DFT results

At the HSE06 hybrid DFT level, MgZn5O6 in C2 shows a magnetic moment of 0.00 Bohr magnetons per atom.
At the DFT (PBEsol) level, HfTi3C4 in R-3m shows a modulus of elasticity in shear of 186 GPa and a modulus of elasticity in tension of 450 GPa.
At the r²SCAN+rVV10 level, Cd4MnTeSe4 in I-4, tetragonal shows an effective mass of electrons of 0.10 mₑ.
At the r2SCAN meta-GGA level, intermetallic HfCd in P4/nmm, tetragonal shows a bulk modulus B_0 of 87 GPa.
At the r2SCAN meta-GGA level, Hf4As8O27 in P1 shows a ρ of 4.71 g/cm³, a formation energy ΔE_cp relative to the most competing phases of 33 meV/atom and a cohesion energy of 5.27 eV atom⁻¹.
According to r2SCAN meta-GGA, a (001)-oriented surface of In5Ga2AlAs8 (indium gallium aluminum arsenide) in I-4m2, tetragonal has an E_surf of 0.83 J/m2.
At the HSE06 hybrid DFT level, NiTeO3 in Pnma, orthorhombic shows a volume of 11.7 Å³ per atom.
According to r²SCAN+U, MnWO4 (manganese tungsten oxide) in C2/m, monoclinic has a ΔE_f of -2.19 eV atom⁻¹. In the lab, MnWO4 (P2/c) shows a formation enthalpy of -312.5 kcal/mol (298 K, combustion calorimetry).
At the r2SCAN meta-GGA level, intermetallic VWIn in P4/nmm, tetragonal shows a volume of 17.8 Å³ per atom.
At the r2SCAN meta-GGA level, KInSe2 (potassium indium selenide) in I4/mcm, tetragonal shows a ρ of 4.49 g/cm³, a formation energy ΔE_cp relative to the most competing phases of -76 meV/atom and a cohesion energy of 3.19 eV atom⁻¹.
According to r2SCAN meta-GGA, the intermetallic Sc5Zr2Ta3Os10(11-20) surface in R3m, rhombohedral has a work function Φ of 4.42 eV.
At the DFT (PBEsol) level, BaRu2SiC in Cmcm, orthorhombic shows a modulus of elasticity in shear of 38 GPa and a modulus of elasticity in tension of 104 GPa.
At the r²SCAN+rVV10 level, Sc3AlO6 (scandium aluminum oxide) in R-3, rhombohedral shows a ρ of 3.92 g/cm³, a formation energy ΔE_cp relative to the most competing phases of -1 meV/atom and a cohesion energy of 7.13 eV atom⁻¹.
According to r2SCAN meta-GGA, Sr2IrTaO6 (strontium iridium tantalum oxide) in I4/m, tetragonal has a magnetic moment of 0.00 Bohr magnetons per atom.
At the r2SCAN meta-GGA level, Cu in an interstitial position in Li2CrO4 (lithium chromium oxide) in R-3, rhombohedral shows a change in total magnetic moment of the cell on adding one Cu atom of 1 μB.
At the r2SCAN meta-GGA level, WNiB (tungsten nickel boride) in Pnma, orthorhombic shows a bulk modulus B_0 of 336 GPa.